First-principles data

Task: estimate the r2SCAN ΔSCF on r2SCAN+rVV10 geometries result for a surface Mo atom (bonded to 10 Mo, and to 2 C and O of the adsorbate; 0.3 Å above the adsorbate-free surface's top heavy atom) beside the adsorbed product of the step W(CO)5* → W(CO)4* + CO* (earlier: W(CO)6 dissociates at its bond to CO) on bare Mo(110) (coverage 0.89 per nm²) (remark: its lab check passed, but had no case like this; the product may have lower forms).
Answer: BE(Mo 3d5/2) relative to the Fermi edge with single-line experimental calibration 228.18 eV, Mo 3d5/2 CLS relative to the substrate component 0.28 eV, Mo 3d5/2 XPS shift due to initial-state effects, measured from the substrate's own peak 0.30 eV and screening component of the substrate-referenced molybdenum 3d5/2 binding-energy shift -0.02 eV